Calculated properties

BaGe2P2 (P42mc), at 300 K
functional: r2SCAN meta-GGA
lattice thermal conductivity κ_L of an individual 100 nm crystallite along the a axis: 1.3 W/(m K)
κ_L ∥ b (within one 100 nm grain): 1.3 W/(m K)
κ_L along c in a single 100 nm grain: 1.2 W/(m K)

hexagonal manganese titanium oxide (Mn3TiO8) (P6_3mc, no. 186), 600 K
functional: r2SCAN+U
lattice thermal conductivity κ_L of an individual 100 nm crystallite along the a axis: 6.8 W/(m K)
κ_L ∥ b (within one 100 nm grain): 6.8 W/(m K)
κ_L along c in a single 100 nm grain: 4.2 W/(m K)

trigonal Li14P2O3N6 (P-3, no. 147), 300 K
functional: r2SCAN meta-GGA
lattice thermal conductivity κ_L of an individual 100 nm crystallite along the a axis: 5.8 W/(m K)
κ_L ∥ b (within one 100 nm grain): 5.8 W/(m K)
κ_L along c in a single 100 nm grain: 5.1 W/(m K)

monoclinic magnesium cobalt oxide (Mg5CoO6) (C2/m, no. 12), 300 K
functional: r2SCAN+U
lattice thermal conductivity κ_L of an individual 100 nm crystallite along the a axis: 14 W/(m K)
κ_L ∥ b (within one 100 nm grain): 12 W/(m K)
κ_L along c in a single 100 nm grain: 13 W/(m K)

tetragonal hafnium titanium nickel antimonide (HfTi2Ni4Sb4) (I-42m, no. 121), 300 K
functional: r2SCAN meta-GGA
lattice thermal conductivity κ_L of an individual 100 nm crystallite along the a axis: 4.7 W/(m K)
κ_L ∥ b (within one 100 nm grain): 4.7 W/(m K)
κ_L along c in a single 100 nm grain: 4.5 W/(m K)

β-CrPO4, 600 K
functional: r2SCAN+U
lattice thermal conductivity κ_L of an individual 100 nm crystallite along the a axis: 12 W/(m K)
κ_L ∥ b (within one 100 nm grain): 8.4 W/(m K)
κ_L along c in a single 100 nm grain: 9.5 W/(m K)

trigonal InGeSe3 (P-31m, no. 162), 600 K
functional: r2SCAN+rVV10
lattice thermal conductivity κ_L of an individual 100 nm crystallite along the a axis: 1.7 W/(m K)
κ_L ∥ b (within one 100 nm grain): 1.7 W/(m K)
κ_L along c in a single 100 nm grain: 0.42 W/(m K)

tetragonal copper magnesium oxide (CuMgO2) (I4_1/amd, no. 141), 600 K
functional: r2SCAN meta-GGA
lattice thermal conductivity κ_L of an individual 100 nm crystallite along the a axis: 7.7 W/(m K)
κ_L ∥ b (within one 100 nm grain): 7.7 W/(m K)
κ_L along c in a single 100 nm grain: 2.9 W/(m K)

orthorhombic zinc molybdenum nitride (Zn3MoN4) (Pmn2_1, no. 31), 600 K
functional: r2SCAN meta-GGA
lattice thermal conductivity κ_L of an individual 100 nm crystallite along the a axis: 7.3 W/(m K)
κ_L ∥ b (within one 100 nm grain): 6.6 W/(m K)
κ_L along c in a single 100 nm grain: 8.4 W/(m K)

monoclinic FePS (P2_1/c, no. 14), 600 K
functional: r2SCAN meta-GGA
lattice thermal conductivity κ_L of an individual 100 nm crystallite along the a axis: 20 W/(m K)
κ_L ∥ b (within one 100 nm grain): 21 W/(m K)
κ_L along c in a single 100 nm grain: 21 W/(m K)